DFT results

gallium nitride, F on the N site next to Fe on the Ga site, charge +1, Cs symmetry, atom: the defect's F, with 3 Ga as neighbours; r²SCAN; on-site IFC along the stiffest principal axis (rest of the lattice fixed) 6.11 eV/Å²; on-site force constant along the intermediate principal axis (all other atoms fixed) 5.27 eV/Å²; smallest eigenvalue of the on-site force-constant matrix with all other atoms held fixed 3.64 eV/Å²
zinc telluride, Al on the Zn site next to a Zn vacancy defect, charge -1, Cs symmetry, atom: the defect's Al, with 4 Te as neighbours; r²SCAN; on-site IFC along the stiffest principal axis (rest of the lattice fixed) 9.39 eV/Å²; on-site force constant along the intermediate principal axis (all other atoms fixed) 7.47 eV/Å²; smallest eigenvalue of the on-site force-constant matrix with all other atoms held fixed 7.35 eV/Å²
zinc-blende AlAs (F-43m), C on As's site next to a vacancy of As, charge 0, Cs symmetry, atom: the defect's C, with 4 Al as neighbours; r²SCAN (remark: the defect has a further local mode, which wasn't calculated); on-site IFC along the stiffest principal axis (rest of the lattice fixed) 17.1 eV/Å²; on-site force constant along the intermediate principal axis (all other atoms fixed) 13.9 eV/Å²; smallest eigenvalue of the on-site force-constant matrix with all other atoms held fixed 12.5 eV/Å²
2H-molybdenum disulfide, C on the S site next to F on the S site, 2H polytype, at the measured lattice, charge -1, Cs symmetry, atom: the defect's C, with 3 Mo as neighbours; r²SCAN; on-site IFC along the stiffest principal axis (rest of the lattice fixed) 21.6 eV/Å²; on-site force constant along the intermediate principal axis (all other atoms fixed) 17.4 eV/Å²; smallest eigenvalue of the on-site force-constant matrix with all other atoms held fixed 15.2 eV/Å²
rutile germanium dioxide, N on the O site next to an O vacancy defect, charge -1, C1 symmetry, atom: the defect's N, with 3 Ge as neighbours; r²SCAN; on-site IFC along the stiffest principal axis (rest of the lattice fixed) 43.0 eV/Å²; on-site force constant along the intermediate principal axis (all other atoms fixed) 31.3 eV/Å²; smallest eigenvalue of the on-site force-constant matrix with all other atoms held fixed 6.55 eV/Å²
zinc oxide, N on the O site next to an O vacancy defect, charge +2, Cs symmetry, atom: the defect's N, with 4 Zn as neighbours; r²SCAN; on-site IFC along the stiffest principal axis (rest of the lattice fixed) 20.5 eV/Å²; on-site force constant along the intermediate principal axis (all other atoms fixed) 11.5 eV/Å²; smallest eigenvalue of the on-site force-constant matrix with all other atoms held fixed 9.20 eV/Å²
alpha-tin monoxide, In on the Sn site next to N on the O site, charge -1, Cs symmetry, atom: the defect's N, with 3 Sn and 1 In as neighbours; r²SCAN; on-site IFC along the stiffest principal axis (rest of the lattice fixed) 15.1 eV/Å²; on-site force constant along the intermediate principal axis (all other atoms fixed) 14.1 eV/Å²; smallest eigenvalue of the on-site force-constant matrix with all other atoms held fixed 9.34 eV/Å²
2H-tungsten diselenide (P63/mmc), Cl on the Se site next to Cl on the Se site, 2H polytype, at the measured lattice, charge 0, D3h symmetry, atom: the other of the defect's two Cl, with 3 W as neighbours; r²SCAN (remark: the structure may be metastable in r2SCAN); on-site IFC along the stiffest principal axis (rest of the lattice fixed) 7.49 eV/Å²; on-site force constant along the intermediate principal axis (all other atoms fixed) 5.58 eV/Å²; smallest eigenvalue of the on-site force-constant matrix with all other atoms held fixed 5.50 eV/Å²
theta-alumina, interstitial H, charge +1, Cs symmetry, atom: the defect's H, with 1 O as neighbours; r²SCAN; on-site IFC along the stiffest principal axis (rest of the lattice fixed) 45.2 eV/Å²; on-site force constant along the intermediate principal axis (all other atoms fixed) 3.91 eV/Å²; smallest eigenvalue of the on-site force-constant matrix with all other atoms held fixed 1.15 eV/Å²; ΔZPE (H − D, harmonic approximation) 89 meV
bixbyite indium oxide (Ia-3), Ga on the In site next to N on the O site, charge +2, C1 symmetry, atom: the defect's N, with 1 O, 1 Ga and 1 In as neighbours; r²SCAN; on-site IFC along the stiffest principal axis (rest of the lattice fixed) 31.6 eV/Å²; on-site force constant along the intermediate principal axis (all other atoms fixed) 16.8 eV/Å²; smallest eigenvalue of the on-site force-constant matrix with all other atoms held fixed 3.89 eV/Å²